Q: What does r²SCAN+rVV10 give for Mo-substituted orthorhombic Pca2_1 ZrO<sub>2</sub> (Mo on 12.5% of cation sites) compensated by vacancies on 6.25% of cation sites (zero external stress, single Zr<sub>26</sub>Mo<sub>4</sub>O<sub>64</sub> SQS cell, lowest-lying free (unconstrained) switching path found, 32-f.u. cell)?
A: The volume per cation site at the transition state is 34.49 Å³ and the calculated electronic band gap (at the transition state) is 2.62 eV.

Task: estimate the r²SCAN-D4/SMD//B3LYP-D4 with 12 explicit outer waters result for the formation of [Fe(H<sub>3</sub>SiO<sub>4</sub>)<sub>2</sub>(H<sub>2</sub>O)<sub>4</sub>]⁺ from [Fe(H<sub>3</sub>SiO<sub>4</sub>)(H<sub>2</sub>O)<sub>5</sub>]²⁺ and H<sub>3</sub>SiO<sub>4</sub>⁻ with release of H<sub>2</sub>O in aqueous solution (ligand, in any protonation state: silicate) (remark: the same calculation in ωB97M-V/SMD missed its lab check; the method's mean absolute error on like measurements is 1.9 log units).
Answer: log10 of the stability constant at 25 °C 4.3

Q: What does r²SCAN give for diffusion of interstitial Mn in HfO<sub>2</sub> (Pca2<sub>1</sub>, No. 29) (path: the lowest for long-range travel along one line, charge 0) (remark: a change of spin could lower the barrier; a rival form or path lies close; the supercell may bias an open shell's anisotropy; not checked against measurements)?
A: The ∂E<sub>m</sub>/∂ε<sub>biax</sub> in the (001) plane, tensile strain positive is -147 meV/% and the dE_m/dε (uniaxial stress ∥ [100], tensile ε > 0) is -49 meV/%.

Q: What does ωB97M-V//ωB97X-D3(BJ) give for the gas-phase ligand exchange TiBr4 + AlH3 → TiHBr3 + AlH2Br (remark: not checked against measurements)?
A: The reaction enthalpy ΔH<sub>r</sub> (298 K) is 0.0 kJ/mol, the reaction free energy ΔG at 100 °C and 1 bar is -13.4 kJ/mol, the reaction free energy ΔG at 200 °C and 1 bar is -17.5 kJ/mol, the reaction free energy ΔG at 300 °C and 1 bar is -21.7 kJ/mol and the reaction free energy ΔG at 400 °C and 1 bar is -26.0 kJ/mol.

Task: estimate the rev-vdW-DF2 result for the reaction SiIN(C(CH3)(NCH3))(CH3)* → SiN(C(CH3)(NCH3))(CH3)* + I* on Ni-terminated δ-Ni2Si(100) (axes b < a < c) (remark: not checked against measurements; an adsorbate has partly split; the surface itself rearranges).
Answer: ΔE of reaction with adsorbates at infinite separation -0.56 eV

Q: What does optB88-vdW//r²SCAN+rVV10 give for the reaction Mo(CO)6 → Mo(CO)5* + CO* at a full inhibitor layer of methanesulfonic acid (bound by MeSO3H → CH3SO3* + ½ H2; 5.9 per nm²) on Mo (110), bare (1.54 nm² supercell) (remark: not checked against measurements; from a constrained structure, not a true saddle; the inhibitors move aside, over an unknown barrier)?
A: The apparent activation energy relative to the separated reactants is 5.82 eV, the activation barrier relative to the adsorbed state is 6.41 eV and the TS energy on the inhibited surface relative to that on the uninhibited surface, each at its best site is 10.14 eV.

Task: estimate the ωB97M-V//ωB97X-D3(BJ) result for gaseous Ni(MeCp)⁺ (cation of: (methylcyclopentadienyl)nickel) (remark: a ground state's spin is unsure).
Answer: spin multiplicity of the ground state 3

Task: estimate the PBEsol result for a lone Cu ad-atom directly on InP(110), with no layer in between (not reacted with the substrate) (remark: the same calculation in r2SCAN+rVV10 missed its lab check; an atom lies within the surface).
Answer: adsorption energy relative to the isolated gas-phase atom (positive = exothermic) 2.81 eV